First-principles data

Sc:HfO$_2$ in the non-polar Pbcn phase, with Sc on 6.25% of cation sites and compensating V_O on 1.56% of O sites (in-plane cell vectors of the polar phase's (001) plane scaled by -2% biaxial strain, own orientation of lowest energy, one special quasi-random Hf$_{30}$Sc$_2$O$_{63}$ cell) was studied in r²SCAN+rVV10, where its mean atomic charge of Sc from Bader analysis equals 2.12 e, its mean atomic charge of Hf from Bader analysis equals 2.73 e and its mean atomic charge of O from Bader analysis equals -1.37 e.